| compound | space group | case | method | result |
|---|---|---|---|---|
| W4SeTe7 | Cm | V(W) (q = 0) (site 2 of 4), supercell of 24 atoms | rVV10 | theoretical gap between filled and empty levels 0.000 eV |
| In12P6As3BiSb2 | P1 | - | PET-OMat-S (machine-learned potential) | shear modulus (Hill average) 24.16 GPa; Young's modulus (Hill average) 61.72 GPa; highest zone-centre vibration of the computed cell 288.9 cm⁻¹; energy of mixing from In4P2AsSb and In4P2AsBi in the Cm structure 0.424 meV/atom; Poisson's ratio (Hill average) 0.277; longitudinal speed of sound in a polycrystal 3.888 km/s |
| Bi2Sb2SeTe2S3 | - | Si(Sb) (3-fold site) in a sheet, Si doping level: 25% | PBE | height between the outermost atoms 7.289 Å; mean distance from the doped site to its nearest neighbour 2.195 Å; change in area per atom -1.098 % |
| SnSi2Ge3 | P3m1 | (11-20) surface, 8.1 Å film, hydrogen-capped | PBE | ionization energy 4.53 eV |